Computed values

Calculations on lutecium (R-3m, rhombohedral) with r2SCAN yield a net magnetic moment μ of 0.00 μ_B/atom.